Simulation summary

MgNi3Co2O8 (magnesium nickel cobalt oxide) (R-3m, no. 166)
functional: r2SCAN
density: 5.47 g/cm³
cohesive energy: 4.88 eV/atom
states at Fermi level: 0.193 per eV per atom

Pd2InAs (P4/mmm)
functional: r2SCAN
density: 8.85 g/cm³
energy above competing phases: 318 meV/atom
cohesive energy: 3.55 eV/atom
states at Fermi level: 0.59 per eV per atom

MoO2F2 (molybdenum difluoride dioxide) (R3, no. 146)
functional: r2SCAN+rVV10
density: 3.52 g/cm³
energy above competing phases: 45 meV/atom
cohesive energy: 5.10 eV/atom
experiment: MoO2F2 (phase not stated): density = 3.494 g/cm³ (298 K)

intermetallic LaAg2Sn (Fm-3m, no. 225)
functional: PBE
density: 8.23 g/cm³
cohesive energy: 3.53 eV/atom
states at Fermi level: 0.47 per eV per atom

AsCl9 (C2/c, no. 15)
functional: r2SCAN+D3
density: 2.17 g/cm³

CuO (C2/c)
functional: r2SCAN
density: 6.79 g/cm³
energy above competing phases: 88 meV/atom
cohesive energy: 4.04 eV/atom
experiment: CuO (monoclinic, C2/c): density = 6.4 g/cm³ (298 K), cohesive energy = 3.8272 eV per atom (0 K)

Zr2CoSb2 (zirconium cobalt antimonide) (Pn-3m, no. 224)
functional: r2SCAN
density: 7.42 g/cm³
energy above competing phases: 99 meV/atom
cohesive energy: 4.79 eV/atom
states at Fermi level: 0.29 per eV per atom

LiZnNiF6 (lithium zinc nickel fluoride) (Cmm2, no. 35)
functional: r2SCAN+U
density: 4.19 g/cm³
energy above competing phases: 30 meV/atom